Calculated properties

the gas-phase dissociation CuI → Cu + I was studied in PBE0-D3(BJ)//ωB97X-D3(BJ) (remark: not checked against measurements; includes a large, rough spin-orbit shift), where its bond dissociation energy (BDE) at 0 K equals 2.75 eV.
gaseous SiH2ClSiClF2 was studied in ωB97X-D3(BJ), where its total dipole moment equals 1.61 D.
the aqueous process yielding P(O)(OH)2(OInCl2(H2O)) + SbH3 from H3PO4 + InCl2(SbH2)(H2O) (un-ionized molecules at 1 M in pure water, without explicit solvation) was studied in ωB97M-V/C-PCM//B3LYP-D4 (remark: checked against only a few measurements), where its free-energy change ΔG from reactants to products at 25 °C equals 25.0 kJ/mol.
An O atom (bonded to 1 In, 1 Ga and 1 Zn; 3.07 Å from the defect) at an O vacancy (charge +2; the missing O was bonded to 2 In, 1 Ga and 1 Zn; nearest metals In at 2.1 Å, Zn at 2.4 Å, Ga at 2.4 Å, In at 2.7 Å and In at 3.5 Å) in amorphous In-Ga-Zn-O (In:Ga:Zn = 2:1:1) was studied in LAK on r²SCAN geometries (remark: such values missed their lab check; a learned potential made the glass; the structure isn't a minimum in HSE06), where its ¹⁷O quadrupolar coupling constant C_Q equals 4.74 MHz.
N(CH3)3_ads → CH3N(CH2)CH3_ads + H_ads on aluminum-terminated Al3Ta(110) was studied in RPBE//rev-vdW-DF2, where its activation energy from the adsorbed reactant equals 1.65 eV and its transition-state level on the energy profile, with the gas-phase reactant as zero equals 1.36 eV.
Within HSE06-D3//r²SCAN+rVV10, SiH4 precursor or reactant on an unpassivated α-Al2O3(1-102) surface (molecular adsorbate, areal density 0.82 nm⁻²) (remark: not checked against measurements) is found to have an electronic adsorption energy ΔE_ads, exothermic negative of -1.03 eV.
Within rev-vdW-DF2 on r²SCAN+rVV10 geometries, Mn/1H-MoTe2 monolayer with one upper-face Te monovacancy (one Mn atom, no substrate) (remark: the same calculation in r2SCAN+rVV10 missed its lab check; the path didn't fully converge) is found to have an energy at the top of the pass-through barrier, relative to the atom far from the sheet of -2.23 eV and an energy relative to an adatom on the pristine sheet at the transition state for passing through of -1.66 eV.
Within B3LYP-D4/C-PCM with no outer waters, [Ga(HS)(H2O)5]²⁺(aq) (octahedral, singlet; ligand, in any protonation state: sulfide) is found to have a highest vibrational wavenumber in the harmonic approximation of 3793 cm^-1.
Mn on the Cu sublattice at the Σ5 (310)[001] symmetric tilt GB of θ-phase CuAl2 (Γ = 1/0.91 atoms/nm²) was studied in r²SCAN (remark: not checked against measurements), where its lowest segregation energy, referenced to a substitutional site in bulk CuAl2 (negative values favour segregation) equals 0.06 eV.
the reaction Rh(C2H4)2(Cp)* + H* → Rh(C2H4)2* + CpH* on Rh(111) precovered with 5.1 H per nm² (lateral cell area: 1.57 nm²) was studied in harmonic transition-state theory on RPBE//rev-vdW-DF2 (remark: the barrier may be too low, as DFT didn't follow the whole path; DFT didn't follow the whole path; may be too fast, as any rise to the separated fragments isn't counted), where its log10 k_fwd (s⁻¹ per site, unit coverages) at 200 °C equals 4.1, its log10 k_fwd (s⁻¹ per site, unit coverages) at 300 °C equals 5.7 and its log10 k_fwd (s⁻¹ per site, unit coverages) at 400 °C equals 6.9.
The reaction H2(g) + Cl* → H* + HCl(g) (exchange with a surface group; the two bonds swap partners) at a surface Si atom on Cl-terminated Si(001)-(2×1) under +1.5% biaxial strain (lateral cell area of 2.44 nm²) was studied in transition-state theory on HSE06-D3(BJ)//r²SCAN+rVV10 (remark: not checked against measurements), where its log10 r (r in s⁻¹ per free site), from the gas phase at 1 Torr and 400 °C equals -10.1, its log10 r (r in s⁻¹ per free site), from the gas phase at 1 Torr and 600 °C equals -6.8, its log10 r (r in s⁻¹ per free site), from the gas phase at 1 Torr and 800 °C equals -4.7 and its log10 r (r in s⁻¹ per free site), from the gas phase at 1 Torr and 1000 °C equals -3.3.
Within r²SCAN + Boltzmann transport with a constant mean free path, hcp cadmium metal (r²SCAN geometry) (remark: this method missed its lab check; the mean Hall coefficient's sign depends on the scattering that is assumed) is found to have an ordinary RH at 295 K (H ∥ a, low-field limit, negative if electron-like) of -0.082 ×10⁻¹⁰ m³/C, a RH (ordinary, B → 0, B ∥ c, T = 295 K, negative if electron-like) of 4.60 ×10⁻¹⁰ m³/C and an orientation-averaged normal Hall coefficient at 295 K (low field, negative for n-type conduction) of 1.48 ×10⁻¹⁰ m³/C.
Within r²SCAN+rVV10, an unsupported 6-cation-layer HfO2 (001) slab cleaved from the monoclinic P21/c phase (after adsorption of 2 NH3 per 26 Å² on each of the two surfaces) (remark: not checked against measurements) is found to have a mean effective coordination number CN_eff for cation plane 1 from the top surface and its counterpart from the bottom surface of 6.6, a mean effective coordination number CN_eff for cation plane 2 from the top surface and its counterpart from the bottom surface of 6.7 and a mean effective coordination number CN_eff for cation plane 3 from the top surface and its counterpart from the bottom surface of 6.8.
the Si surface vacancy on CsCl-structured RuSi(210) with Si termination (lowest-energy termination, no surface reconstruction) was studied in RPBE (remark: not checked against measurements; this ideal face wouldn't be stable in equilibrium), where its effective formation energy for the stoichiometric composition of the bulk at 300 °C, relative to that bulk equals 0.29 eV.
The etch step (*Ge)(*GeH)(*Si)Si(OH) + H2O(g) → (*Ge)(*Si)Si(OH)2 + *GeH2 (H2O breaking the Si-Ge dimer bond) on slab of Si0.5Ge0.5(100) with OH and H bonded to the Si and Ge atoms of each dimer, respectively, on alternating sides of the row (reacting Si initially bonded to O (1.66 Å), Si (2.36 Å), Ge (2.40 Å) and Ge (2.46 Å), breaking the 2.46 Å bond, cell area 1.22 nm²) was studied in rev-vdW-DF2//r²SCAN+rVV10 (remark: r2SCAN+rVV10 missed its lab check on barriers; one random arrangement of the alloy), where its intrinsic activation barrier (referenced to the adsorbed reactants) equals 1.32 eV, its transition state energy ETS referenced to the free reactants equals 0.68 eV and its ΔE‡_rev equals 1.57 eV.
Within r²SCAN+rVV10, the band of the O-H stretch of OH bonded to Si (2 modes per cell) at the reacting site before the step O-H* + Si(nPr)Cl3 → O-SiCl3* + C3H8 on α-cristobalite SiO2(101) with 4.9 single silanols per nm² (1.6 nm² cell) is found to have a ⟨d⟩ of the stretching bonds of 0.964 angstrom and a Cartesian force constant of the bonded pair projected onto the bond axis of 48.9 eV/Å².
An O atom (bonded to 1 In and 2 Ga; 3.36 Å from the defect) at an O vacancy holding two H (charge +2; as one H on metal and a hydroxyl; the missing O was bonded to 2 In, 1 Ga and 1 Zn; nearest metals Ga at 1.7 Å, In at 2.2 Å, Zn at 2.6 Å, In at 2.7 Å and Ga at 3.7 Å) in amorphous In-Ga-Zn-O (In:Ga:Zn = 1:3:2) was studied in LAK on r²SCAN geometries (remark: such values missed their lab check; a learned potential made the glass), where its ¹⁷O quadrupolar coupling constant C_Q equals 4.72 MHz.
(110)-twinned MnP-type NiSi with Ni replaced by Ag at the twin boundary (1.47 at/nm² of solute) was studied in LAK + Landauer transport (remark: the same calculation in r2SCAN missed its lab check on pure metals' clean boundaries; may not be converged), where its added area-specific resistance vs. the undoped boundary equals 0.040 fΩ m², its resistance–area product (RA) equals 1.22 fΩ m², its average probability of electron reflection equals 42.3 % and its specific Landauer conductance (per unit area) equals 0.3458 ×10¹⁵ S/m².
Within transition-state theory on CCSD(T)//PBE0-D3(BJ), the gas-phase reaction SnMe3(NEtMe) → SnMe3(NHMe) + C2H4 (remark: not checked against measurements) is found to have a base-10 logarithm of the high-pressure limiting rate constant (in s⁻¹) at 200 °C of -14.3, a base-10 logarithm of the high-pressure limiting rate constant (in s⁻¹) at 300 °C of -9.4 and a base-10 logarithm of the high-pressure limiting rate constant (in s⁻¹) at 400 °C of -6.0.
A freestanding 0.21 nm thick membrane with (111) surface orientation, made of cubic copper (#225) (conduction along [1-21] at 300 K, thickness of 1 atomic plane) was studied in PBEsol on rescaled r²SCAN geometries (remark: not checked against measurements), where its width-normalised ballistic conductance for a chemical potential shift of -0.2 eV equals 3.19 G₀/nm, its width-normalised ballistic conductance for a chemical potential shift of -0.1 eV equals 3.24 G₀/nm, its width-normalised ballistic conductance for a chemical potential shift of +0.1 eV equals 3.32 G₀/nm and its width-normalised ballistic conductance for a chemical potential shift of +0.2 eV equals 3.37 G₀/nm.
Within B2GP-PLYP-D3(BJ)//ωB97X-D3(BJ), the gas-phase dissociative electron attachment e⁻ + S(NH2)2 → H2NS⁻ + NH2 (remark: not checked against measurements) is found to have an Eth (thermochemical, 0 K) of 1.43 eV.
Within transition-state theory on ωB97M-V//r²SCAN+rVV10, the reaction PH3(g) + H* → PH2* + H2(g) (exchange with a surface group; the two bonds swap partners) at a surface Si atom on H-covered Si0.75Ge0.25(001)-2×1, coherently strained to Si (−1.0% in-plane strain) (lateral cell area of 2.36 nm²) (remark: not checked against measurements; one random arrangement of the alloy) is found to have a log10 r (r in s⁻¹ per free site), from the gas phase at 1 Torr and 400 °C of -14.2, a log10 r (r in s⁻¹ per free site), from the gas phase at 1 Torr and 600 °C of -10.2, a log10 r (r in s⁻¹ per free site), from the gas phase at 1 Torr and 800 °C of -7.7, a log10 r (r in s⁻¹ per free site), from the gas phase at 1 Torr and 1000 °C of -5.9, a log10 k_ads→TS (k in s⁻¹) at 400 °C of -6.6 and a log10 k_ads→TS (k in s⁻¹) at 600 °C of -2.3.
the gas-phase reaction Si(NEt2)(OMe)3 → Si(NEt2)(OMe)2 + OMe was studied in PBE0-D3(BJ) (remark: not checked against measurements), where its reaction enthalpy for bond cleavage at 298 K equals 480.8 kJ/mol and its molar reaction entropy Δ_rS_m at 298 K and 1 bar equals 185 J/(mol K).
Within optB88-vdW//r²SCAN+rVV10, the reaction N-H* + Hf(OtBu)4 → N-Hf(OtBu)3* + tBuOH (Hf(OtBu)4 = tetrakis(tert-butoxo)hafnium) at a full inhibitor layer of butanal (bound by butanal → C4H8O*; 0.9 per nm²) on amorphous Si3N4 with 4.3 NH2 and 4.3 NH per nm² (1.16 nm² cell) (remark: not checked against measurements; an unconfirmed saddle; its edge-sharing tetrahedra may be unusually reactive; one patch of a glass that a learned potential made; the slab has a lower form) is found to have a ΔETS (vs. separated reactants) of -1.10 eV and a transition-state destabilization by the inhibitor (positive if raised), inhibited minus uninhibited surface at their respective best sites of 0.01 eV.
Within transition-state theory on r²SCAN+rVV10, the reaction Si-O + NH3 → Si-NH2 + H-O of one molecule with one Si-O bond in borophosphosilicate glass with a 3:2:14 molar ratio of boron to phosphorus to silicon (model composition Si28B6P4O75) (one typical bond, r = 1.61 Å, θ(Si–O–Si) = 150°, nearest neighbors of attacked Si: 4 O, of leaving O: 2 Si) (remark: not checked against measurements; the glass is a bond-switching model; other bonds change too; includes the molecule's move from another atom, where it may react more easily; no tunnelling or back reaction) is found to have a pre-exponential factor including the ZPE term at 25 °C (log10 of the value in s⁻¹) of 15.3, a log10 of the rate constant in s⁻¹ from the pre-reaction complex at 400 °C of -2.6, a pre-exponential factor including the ZPE term at 400 °C (log10 of the value in s⁻¹) of 14.0, a log10 of the rate constant in s⁻¹ from the pre-reaction complex at 900 °C of 4.1 and a pre-exponential factor including the ZPE term at 900 °C (log10 of the value in s⁻¹) of 13.6.
Within HSE, hydrogen at an interstitial site complexed with silicon-site phosphorus in 4H-carborundum (#186) (Si(h) site, total magnetization 0 μ_B (q = +2) and 1 μ_B (q = +1), metastable structure at q = +2) (remark: one charge is never the lowest (negative U); the pair isn't bound at some charges; one vibration describes it poorly; such barriers missed their lab check, and real ones can be far lower) is found to have a classical hole capture barrier at charge +1 from the configuration coordinate diagram of 0.14 eV.
Within HSE06 on r²SCAN+rVV10 geometries, the (10-10) 180° domain wall in wurtzite AlN (zigzag 180° wall with IDB* atomic structure, +5% biaxial strain ⊥ Ps) (remark: not checked against measurements) is found to have an EDW of 190.4 mJ/m² and an Ea for one-step motion of the whole domain wall, per unit area of 293.3 mJ/m².
C40 niobium disilicide (r²SCAN geometry) was studied in r²SCAN, where its ballistic conductance per unit area across the (0001) plane equals 0.349 ×10¹⁵ S/m², its ballistic conductance per unit area across the (10-10) plane equals 0.353 ×10¹⁵ S/m², its ballistic conductance per unit area across the (11-20) plane equals 0.365 ×10¹⁵ S/m² and its ballistic conductance per unit area across the (10-11) plane equals 0.380 ×10¹⁵ S/m².
(Be, Ta) co-doped rutile TiO2 with 1 Be and 2 Ta on Ti sites in 16 formula units (most stable configuration found, fully relaxed cell, monoclinic Cm, parent rutile axes with a ≤ b, monodomain, constant strain, T = 0 K) was studied in r²SCAN+rVV10 with PBEsol's Born charges and ε∞ (remark: this method missed its lab check; the rutile cell is partly reconstructed; the rutile cell can't hold a distortion that may lower it; the cell is polar, so this may be a frozen ferroelectric's response; undoped rutile TiO2 comes out much too soft), where its differential permittivity along c averaged over fields from −1 to +1 MV/cm equals 162, its ΔPc at 1 MV/cm equals 14.23 μC/cm2 and its charged energy density for a c-axis field of 1 MV/cm equals 6.75 J/cm³.
Within RPBE on r²SCAN+rVV10 geometries, Al adatom on a free-standing 1H-WSe2 monolayer with a nearest-neighbour Se divacancy in the top layer (remark: not checked against measurements) is found to have an Ea for penetration of the sheet from above, from the landing site of 2.59 eV and a through-sheet diffusion barrier from below, starting at the landing site of 1.80 eV.
Within RPBE ΔSCF on r²SCAN+rVV10 geometries, a Ru atom (bonded to 4 O) of intact adsorbed RuO4 on Ru(0001), with a quarter layer of O in hcp hollows (2×2) (coverage 0.99 per nm²) (remark: its lab check passed, but had no case like this; partly dissociated, with a bond stretched by over 18%; at best metastable, as a reacted form is lower; less sure for a transition metal in a compound) is found to have a Ru 3d5/2 binding energy (referenced to the Fermi level, calibrated to one measured line) of 281.18 eV and a Ru 3d5/2 core-level shift with respect to the substrate line of 1.19 eV.
Within harmonic transition-state theory on optB88-vdW//rev-vdW-DF2, H2* dissociation to 2 H* on Mo(110) pre-covered with 8.9 Cl atoms/nm² (lateral cell area: 1.12 nm²) (remark: the same calculation in rev-vdW-DF2 missed its lab check on clean surfaces' barriers; the layer rearranges into a higher form than its reference, and a lower one may exist) is found to have a base-10 logarithm of the per-site reverse rate constant in s⁻¹ at 300 °C and unit coverages of 5.8.